DFT results

formula, case, method, remark, result
Si2H6 adsorbed on Rh(111) precovered with 6.0 Cl per nm², 1.01 nm² cell, rev-vdW-DF2, it may split as it lands, Si-H bond length within the adsorbate 1.49 Å; Si-Si bond length within the adsorbate 2.34 Å
SiH2OCH3 adsorbed on Si-terminated ZrSi2(021) (axes c < a < b), -, rev-vdW-DF2, -, Si-H bond length within the adsorbate 1.50 Å
SiH4 on Si-terminated CoSi2(111) with a preadsorbed CH2CHCH2 density of 6.3 × 10¹⁴ cm⁻², in-plane cell area 1.12 nm², rev-vdW-DF2, the surface itself rearranges; the search may have missed a lower arrangement of the layer, Si-H bond length within the adsorbate 1.49 Å
SiHOC(CF3)(CHC(CF3)(O)) adsorbed on Ir(111), -, rev-vdW-DF2, -, Si-H bond length within the adsorbate 1.49 Å; longest C-F bond length within the adsorbate 1.37 Å